According to transition-state theory on HSE06-D3(BJ)//r2SCAN+rVV10, tetrakis(dimethylamido)hafnium adsorbed on a full inhibitor layer of butanethiol (bound by BuSH → C4H9S* + H*; 0.7 per nm²) on amorphous SiO2 after drying, with exposed, strained Si and a free OH coverage of 1.4 per nm² (1.45 nm² cell, gas at 10 Pa) (remark: not checked against measurements; one patch of a glass that a learned potential made; the slab has a lower form; with estimated vibrations) has a log10 of the equilibrium fractional coverage by the intact molecule at 250 °C, ignoring reactions of -1.0.